GaAl3N3P (space group P3m1), (11-20) surface, 4.9 Å film / PBEsol / E<sub>vac</sub> − E<sub>VBM</sub> 5.14 eV
β-Cu2HgI4 (space group I-42m), (101) surface, 11.1 Å film / PBE / E<sub>vac</sub> − E<sub>VBM</sub> 5.28 eV
tetragonal lanthanum oxide chloride, (100)-oriented surface, slab thickness = 10.3 Å / HSE06@PBE / E<sub>vac</sub> − E<sub>VBM</sub> 6.71 eV
arsenious oxide (As<sub>2</sub>O<sub>3</sub>) (space group Fdd2, No. 43), isolated sheet, 3 ML / HSE06@PBE / E<sub>vac</sub> − E<sub>VBM</sub> 6.69 eV
MgLiAs (space group P4/nmm, No. 129), (100)-oriented surface, slab thickness = 11.8 Å / r2SCAN / E<sub>vac</sub> − E<sub>VBM</sub> 3.62 eV
Cs2HfCl6 (space group Fm-3m), (111) surface, 11.9 Å film / r2SCAN / E<sub>vac</sub> − E<sub>VBM</sub> 7.18 eV
InGa2Sb3 (space group Cm), (010) surface, 6.7 Å film / PBE / E<sub>vac</sub> − E<sub>VBM</sub> 4.58 eV
hafnium zirconate (HfZrO<sub>4</sub>) (space group P2<sub>1</sub>, No. 4), (100)-oriented surface, slab thickness = 15.3 Å / PBE / E<sub>vac</sub> − E<sub>VBM</sub> 7.23 eV
wurtzite copper monochloride (space group P6<sub>3</sub>mc, No. 186), (10-10)-oriented surface, slab thickness = 13.2 Å / PBEsol (remark: doubtful: the cells may differ in a second way, such as a distortion that only some of them made, so their differences needn't come from the stated change) / E<sub>vac</sub> − E<sub>VBM</sub> 5.38 eV
rock salt lead monotelluride, (001)-oriented surface, slab thickness = 9.7 Å / PBEsol / E<sub>vac</sub> − E<sub>VBM</sub> 4.54 eV; vs experiment: PbTe (Fm-3m): ionisation energy 5 eV (photoemission threshold)
BaPI (space group Cc), (010) surface, 5.1 Å film / PBE (remark: doubtful: the cells may differ in a second way, such as a distortion that only some of them made, so their differences needn't come from the stated change) / E<sub>vac</sub> − E<sub>VBM</sub> 3.82 eV
zinc blende cadmium(II) telluride (space group F-43m, No. 216), (110)-oriented surface, slab thickness = 6.9 Å / PBEsol / E<sub>vac</sub> − E<sub>VBM</sub> 5.25 eV; vs experiment: ionisation energy 5.78 eV ((110) face, photothreshold)
plumbous iodide (PbI<sub>2</sub>) (space group P4<sub>2</sub>/mnm, No. 136), (001)-oriented surface, slab thickness = 9.5 Å / PBE / E<sub>vac</sub> − E<sub>VBM</sub> 6.03 eV
B<sub>2</sub>NP (space group R3m, No. 160), (11-20)-oriented surface, slab thickness = 8.7 Å / PBEsol / E<sub>vac</sub> − E<sub>VBM</sub> 4.87 eV
SnGeSeTe (space group Pm), sheet, 2 layers / LDA (remark: doubtful) / E<sub>vac</sub> − E<sub>VBM</sub> 5.03 eV
germanium monophosphide (GeP) (space group C2/m, No. 12), isolated sheet, layer number N = 1 / HSE06@PBE / E<sub>vac</sub> − E<sub>VBM</sub> 5.95 eV
moly disulfide (MoS<sub>2</sub>), neutral vacant Mo site (Vac<sub>Mo</sub>) in a sheet, supercell of 36 atoms / r2SCAN / E<sub>vac</sub> − E<sub>VBM</sub> 5.91 eV
Ga<sub>3</sub>NAs<sub>2</sub> (space group Imm2, No. 44), (100)-oriented surface, slab thickness = 7.6 Å / PBE / E<sub>vac</sub> − E<sub>VBM</sub> 5.21 eV
GeTiO3 (space group R-3), sheet, 1 layer / rev-vdW-DF2 / E<sub>vac</sub> − E<sub>VBM</sub> 5.91 eV
2H-WTe2 (space group P63/mmc), sheet, 2 layers / PBEsol / E<sub>vac</sub> − E<sub>VBM</sub> 4.65 eV
BiSbSe<sub>3</sub> (space group R3m, No. 160), isolated sheet, 3 ML / PBE+D3(BJ) (remark: doubtful) / E<sub>vac</sub> − E<sub>VBM</sub> 5.34 eV
MoSeTe, isolated sheet / PBE (remark: doubtful) / E<sub>vac</sub> − E<sub>VBM</sub> 5.14 eV
HgPSe<sub>3</sub> (space group C2/c, No. 15), isolated sheet, 2 ML / PBE+D3(BJ) / E<sub>vac</sub> − E<sub>VBM</sub> 5.68 eV
aluminium nitride (AlN), (0001) thin film, roughly 15 angstroms thick / PBE / E<sub>vac</sub> − E<sub>VBM</sub> 5.22 eV